GGA-PBEsol predicts that Zr3InC (C2/m) has a formation energy per atom of -0.58 eV atom⁻¹.